First-principles data

Q: What does transition-state theory on optB88-vdW//r2SCAN+rVV10 give for the reaction HfCl4 → HfCl3* + Cl* at a full inhibitor layer of CF3C2H4SH (bound by CF3C2H4SH → C3H4SF3* + ½ H2; 6.1 per nm²) on bare copper(111) (1.48 nm² cell, gas at 10 Pa) (remark: not checked against measurements; a higher saddle may lie on the way; a surface atom is drawn up, over an unknown barrier; an unconfirmed saddle; the product can fall back, so it assumes a further step that takes 1 s; with estimated vibrations)?
A: The log₁₀ of the net reaction rate per surface site (s⁻¹) at 150 °C, side reactions ignored is -40.9, the log₁₀ of the net reaction rate per surface site (s⁻¹) at 250 °C, side reactions ignored is -35.4 and the log₁₀ of the net reaction rate per surface site (s⁻¹) at 350 °C, side reactions ignored is -31.7.

Task: estimate the optB88-vdW//r2SCAN+rVV10 result for tris(acetylacetonato)ruthenium adsorbed on a full inhibitor layer of butanethiol (bound by BuSH → C4H9S* + ½ H2; 5.7 per nm²) on bare ruthenium(0001) (1.57 nm² cell) (remark: not checked against measurements).
Answer: molecular ΔE_ads (negative for binding) -1.03 eV